Simulation summary

RPBE on r2SCAN geometries run on CNTi2 (I41/amd), nickel diffusion by exchange with a vacancy, ordered-alloy cell, substitutional defect at Ti as a complex with a Ti monovacancy (remark: not checked against measurements) finished: impurity–vacancy binding energy (positive if attractive) = 0.12 eV
r²SCAN run on Ti2AlN (titanium aluminum nitride) (P63/mmc), chromium diffusion by exchange with a vacancy, substitutional on the Al site, paired with V_Al (remark: not checked against measurements) finished: impurity–vacancy binding energy (positive if attractive) = 0.01 eV
optB86b-vdW on r2SCAN geometries run on TiAlN2 (titanium aluminum nitride) (I41/amd), rhodium diffusion by exchange with a vacancy, ordered-alloy cell, substitutional defect at N as a complex with a N monovacancy (remark: not checked against measurements) finished: impurity–vacancy binding energy (positive if attractive) = 0.97 eV
PBEsol on r2SCAN geometries run on vanadium mononitride (VN) (P-6m2), indium diffusion by exchange with a vacancy, on the V sublattice, in a pair with one V vacancy (remark: not checked against measurements; a structure wasn't relaxed in its final electronic state) finished: impurity–vacancy binding energy (positive if attractive) = 0.71 eV
RPBE on r2SCAN geometries run on hafnium diboride (HfB2) (P6/mmm), iron diffusion by exchange with a vacancy, substitutional on the Hf site, paired with V_Hf (remark: not checked against measurements; may not be converged with the cell's size) finished: impurity–vacancy binding energy (positive if attractive) = -0.05 eV
optB86b-vdW on r2SCAN geometries run on intermetallic Mo3Al (Pm-3n), tantalum diffusion by exchange with a vacancy, substitutional on the Mo site, paired with V_Mo (remark: not checked against measurements) finished: impurity–vacancy binding energy (positive if attractive) = 0.17 eV
r²SCAN run on molybdenum monocarbide (MoC) (P-6m2), rhenium diffusion by exchange with a vacancy, substitutional on the Mo site, paired with V_Mo (remark: not checked against measurements; a structure wasn't relaxed in its final electronic state) finished: impurity–vacancy binding energy (positive if attractive) = 0.07 eV
r²SCAN run on iridium monosilicide (IrSi) (Pnma), copper diffusion by exchange with a vacancy, Ir-site species + V_Ir pair, cell setting with b < a < c (remark: not checked against measurements) finished: impurity–vacancy binding energy (positive if attractive) = 0.06 eV